Formula; Case; Method; Remark; Result
amorphous Si3N4 with 4.3 NH2 and 4.3 NH per nm²; "reaction [C6H4N3]* + HfCl4 → Cl* + [C6H4N3]HfCl3 at a full inhibitor layer of benzotriazole (bound by benzotriazole + NH2* → C6H4N3* + NH3; 3.4 per nm²), less one molecule per cell,, 1.16 nm² cell, gas at 10 Pa"; transition-state theory on r2SCAN+rVV10; "not checked against measurements; an unconfirmed saddle; its edge-sharing tetrahedra may be unusually reactive; one patch of a glass that a learned potential made; the slab has a lower form; with estimated vibrations"; "Ea(from adsorbed state, 250 °C) in the Arrhenius rate law 0.79 eV; log10 A (s⁻¹), reaction from the adsorbed state, 250 °C 13.1; decadic logarithm of the rate coefficient in s⁻¹ for reaction out of the adsorbed state at 250 °C 5.5; log10(k_rev/s⁻¹) at 250 °C 9.3; log10 of the reaction probability per surface collision at 250 °C -1.2"
a-SiO2 slab with 4.1 surface OH per nm²; "reaction [CHO2]* + Mo(CO)6 → [CHO2]Mo(CO)5* + CO at a full inhibitor layer of HCOOH (bound by HCOOH + OH* → CHO2* + H2O; 4.1 per nm²), at a gas pressure of 10 Pa, in a 1.45 nm² simulation cell"; transition-state theory on optB88-vdW//r2SCAN+rVV10; "not checked against measurements; from a constrained structure, not a true saddle; one patch of a glass that a learned potential made; the slab has a lower form; with estimated vibrations"; "Ea(from adsorbed state, 250 °C) in the Arrhenius rate law 1.34 eV; decadic logarithm of the rate coefficient in s⁻¹ for reaction out of the adsorbed state at 250 °C -0.1; log10(k_rev/s⁻¹) at 250 °C 7.1; log10 of the reaction probability per surface collision at 250 °C -10.9"
clean (0001) facet of Ru; "reaction Hf(MeCp)2Me(OMe) → C14H19HfO* + H* (by C-H scission; Hf(MeCp)2Me(OMe) = methoxo(methyl)bis(methylcyclopentadienyl)hafnium) at a full inhibitor layer of aniline (bound by aniline → C6H6N* + ½ H2; 1.9 per nm²), less one molecule per cell,, at a gas pressure of 10 Pa, in a 1.57 nm² simulation cell"; transition-state theory on optB88-vdW//r2SCAN+rVV10; "not checked against measurements; an unconfirmed saddle; other bonds change too; with estimated vibrations"; "Ea(from adsorbed state, 250 °C) in the Arrhenius rate law 0.31 eV; decadic logarithm of the rate coefficient in s⁻¹ for reaction out of the adsorbed state at 250 °C 10.2; log10(k_rev/s⁻¹) at 250 °C 4.7; log10 of the reaction probability per surface collision at 250 °C 0.0"
a-Al2O3 slab with 7.2 surface OH per nm²; "reaction [C6H6N]* + WF6 → F* + [C6H6N]WF5 at a full inhibitor layer of aniline (bound by aniline + OH* → C6H6N* + H2O; 4.5 per nm²), at a gas pressure of 10 Pa, in a 1.11 nm² simulation cell"; transition-state theory on HSE06-D3(BJ)//r2SCAN+rVV10; "not checked against measurements; from a constrained structure, not a true saddle; one patch of a glass that a learned potential made; the slab has a lower form; the top may be a constrained point on the way into the layer; with estimated vibrations"; "Ea(from adsorbed state, 400 °C) in the Arrhenius rate law 1.73 eV; decadic logarithm of the rate coefficient in s⁻¹ for reaction out of the adsorbed state at 400 °C -1.9; log10 of the reaction probability per surface collision at 400 °C -16.4"